DFT (PBE) predicts that Zr_Ta in AgTaS₃ (space group Cmcm) (substitution level 1/6) has a ΔE_sub of -1.0 eV.